First-principles data

Compound; Symmetry; System; Functional; Computed band gap Eg [eV]
TaAlO4; I-4m2; -2% (001) biaxial strain; GW (G0W0@PBE); 4.0
ordered Ge0.4Si0.6; Imm2; uniaxial strain ∥ [001]: +0.5%; SCAN; 0.6